Computed values

Task: estimate the transition-state theory on ωB97M-V//r2SCAN+rVV10 result for (dimethylamino)trimethylsilane adsorbed on (101) surface of α-cristobalite SiO2 with 4.9 Si–H bonds per nm² (1.63 nm² surface unit cell, gas-phase pressure of 10 Pa) (remark: not checked against measurements).
Answer: base-10 logarithm of the equilibrium fractional coverage of the intact adsorbate at 250 °C, without reactions -9.0

Q: What does DD-PBE0 on HSE06 geometries give for O_i in InGaZnO4 (space group P2/m) (Ga and Zn ordered in rows, charge +1, spin 1/2, about Cs symmetry, nucleus: O with 1 O at 1.31 Å, 1 Ga at 2.04 Å and 1 In at 2.31 Å, part of the defect and with the most spin) (remark: the state is in doubt; the sign means little, as η is near 1)?
A: The electric quadrupole interaction constant eQV_zz/h of O-17 is -12.9 MHz.